Simulation summary

Within r²SCAN+rVV10//rev-vdW-DF2, the surface step MoOCl₄* + H* → MoOCl₃* + HCl* on the Si-terminated Mo₃Si(110) surface carrying 14.8 preadsorbed H per nm² (1.35 nm² surface supercell) (remark: the same calculation in rev-vdW-DF2 missed its lab check on clean surfaces' barriers; the layer rearranges into a higher form than its reference, and a lower one may exist; it may split as it lands; the barrier may be too high, as the path starts above the reactants' lowest state; the barrier may be too low, as DFT didn't follow the whole path) is found to have a reaction barrier referenced to the separately adsorbed reactants of 2.09 eV.